Ga5 In1 Si2 Sr4 in No. 44
functional: DFT (PBEsol)
bulk modulus B_0: 48 GPa

Al4 As2 N1 P1 in No. 38, cell parameters taken from Ga₄NPAs₂
functional: DFT (r2SCAN)
remark: without LO-TO splitting
ω_max(Γ): 540 cm⁻¹

Al2 As3 In2 Sb1 in No. 115
functional: DFT (r2SCAN)
hole conductivity effective mass (directional harmonic mean): 0.153 m_0

KInO2 in P63/mmc, +2% biaxial strain in the (11-20) plane
functional: DFT (r2SCAN)
calculated E_gap: 2.63 eV